Calculated properties

According to HSE06, Hf$_{2}$NiSi$_{3}$ [Fmmm] has an average DOS within approximately ±0.4 eV of the Fermi level of 0.182 states/eV per atom. According to PBEsol, La$_{3}$YSb$_{4}$ [Cmmm] has an average DOS within approximately ±0.4 eV of the Fermi level of 0.197 states/eV per atom. According to r2SCAN+SOC, a neutral hydrogen interstitial defect in Ca$_{2}$Pt$_{4}$GaSi$_{3}$ [P$\bar{4}$m2] (40-atom host supercell) has an average DOS within approximately ±0.4 eV of the Fermi level of 0.447 states/eV per atom. At the HSE06 level, selenium replacing oxygen (next to 2 Mg and 2 V) in MgV$_{2}$O$_{4}$ [Imma] (on 1 of 16 sublattice sites) shows an average DOS within approximately ±0.4 eV of the Fermi level of 0.000 states/eV per atom, a total spin magnetic moment of the cell of 16 μB and a max. atomic spin moment m$_{s}$ of 1.718 μB.